[r²SCAN] tiemannite (HgSe), Ta_Hg defect, sublattice concentration 1/16 (remark: doubtful: the moment doesn't fit the electron count, so bands are partly filled on this k-mesh): net spin moment of the cell = 1.25 μB, largest spin moment on one atom = 0.537 μB
[GGA-PBEsol] Sr3VSi2O8 (space group P-3m1), P substituting for Si, 1 in 6 (remark: doubtful: the moment doesn't fit the electron count, so bands are partly filled on this k-mesh): net spin moment of the cell = 9.873 μB, largest spin moment on one atom = 2.359 μB
[LDA] Th3P4-type Zr₃N₄, Re_Zr defect, sublattice concentration 1/12 (remark: doubtful: the moment doesn't fit the electron count, so bands are partly filled on this k-mesh): net spin moment of the cell = 0.852 μB, largest spin moment on one atom = 0.246 μB
[HLE17] Cd₂Hg₂SeTe₃ (space group Amm2, #38), Te_Cd⁰ defect (next to 2 Se and 2 Te), supercell of 32 atoms: net spin moment of the cell = 2.001 μB, largest spin moment on one atom = 0.698 μB
[GGA-PBEsol] Al₄ZrTiO₁₀ (space group Amm2, #38), Va_Al⁰ defect (site 1 of 2), supercell of 48 atoms: net spin moment of the cell = 3 μB, largest spin moment on one atom = 0.563 μB
[GGA-PBEsol] Ca2Nb2O7 (space group Fd-3m), Sn substituting for Nb, 1 in 8: net spin moment of the cell = 1 μB, largest spin moment on one atom = 0.233 μB
[GGA-PBEsol] Sr2VPO7 (space group Cm), Na substituting for Sr, 1 in 6: net spin moment of the cell = 1 μB, largest spin moment on one atom = 0.121 μB
[GGA-PBEsol] MoMnF5 (space group C2/c), neutral F vacancy (site 2 of 3), 28-atom cell: net spin moment of the cell = 7.002 μB, largest spin moment on one atom = 4.500 μB
[GGA-PBEsol] BaCuPS₄ (space group I4̄, #82), Va_P⁰ defect, supercell of 28 atoms: net spin moment of the cell = 0.988 μB, largest spin moment on one atom = 0.152 μB
[GGA-PBEsol] Sc₂InAlN₄ (space group P4mm, #99), Pb_Sc defect (site 2 of 2), sublattice concentration 1/8 (remark: doubtful): net spin moment of the cell = 0.355 μB, largest spin moment on one atom = 0.066 μB
[LDA] Ba₄Mg₂AsO₅ (space group C2, #5), pair in the close arrangement (remark: doubtful: the moment doesn't fit the electron count, so bands are partly filled on this k-mesh): net spin moment of the cell = 0.500 μB, largest spin moment on one atom = 0.109 μB
[r²SCAN] Li₂US₃ (space group C2/m, #12), Sᵢ⁰ defect, supercell of 36 atoms: net spin moment of the cell = 10 μB, largest spin moment on one atom = 1.895 μB